VPd6Tl (Fm-3m)
functional: r2SCAN
compression modulus: 160 GPa

K16LiV8Mn7H48 (Fm-3m)
functional: r²SCAN+rVV10
formation energy: -0.2 eV atom⁻¹